DFT results

The point defect B_C (site 4 of 4) in Si2C3 [I-4m2, #119] (16.7% B) was studied in r2SCAN (remark: doubtful), where its total spin magnetic moment of the cell equals 0.125 Bohr magnetons and its max. atomic spin moment ms equals 0.051 Bohr magnetons.
A (001) slab of intermetallic CoAl6 [Immm, #71] (9.8 Å film) was studied in LDA, where its electronic density of states near the Fermi level (within about 0.2 eV) equals 0.316 states/eV per atom.
A (110) film of FeRh (about 8 Å thick, with Ti for the outermost Fe) was studied in PBE, where its electronic density of states near the Fermi level (within about 0.2 eV) equals 1.014 states/eV per atom, its spin polarization around the Fermi energy equals -35.58 % and its max. atomic spin moment ms equals 2.928 Bohr magnetons.
Within PBE, AgCuBr2 [R3m] is found to have a lowest zone-center optical phonon frequency (negative if imaginary) of 24.09 1/cm.
Within PBEsol, a (001) slab of Ge2Si3 [C2/m, #12] (5.3 Å film, hydrogen-capped) is found to have a valence band maximum below the vacuum level of 5.43 eV.
PbCaZrTiO6 [I-4, #82] was studied in AM05, where its volume per atom equals 12.5 Å3/atom.
Within PBE, the point defect As_Te (6-fold site) in a sheet of antimony(III) telluride (under -2% of biaxial strain in its plane, 8.33% As) is found to have a geometric thickness (center to center of the outermost atoms) of 7.454 Å, a mean dopant–neighbour distance over the 6 closest atoms of 3.019 Å and a relative variation of the area per atom of 0.000 %.
Within LDA, a (11-20) slab of potassium hexafluorobromate [R-3, #148] (3.8 Å film) (remark: doubtful: it includes the strain energy of another functional's geometry) is found to have a surface energy per unit area of 0.17 J/m².
A neutral Pd vacancy (site 1 of 3) in Y3Pd4 [R-3] (28-atom cell) was studied in r2SCAN, where its average outward breathing displacement of the defect's nearest neighbours equals -0.026 Å and its largest host-atom relaxation distance equals 0.062 Å.
Within r2SCAN, a (001) slab of S-phase MgCuAl2 (7.1 Å film) is found to have a WF of 4.08 eV.
Within PET-OMAD-S+D3(BJ) (machine-learned potential), a 2D sheet of HfSSe [P2/m, #10] (2 layers) is found to have an energy of cleavage of 0.72 J/m².
beta-GaS [P63/mmc] was studied in LDA, where its direction-averaged hole mass mh (harmonic mean) equals 0.369 mₑ.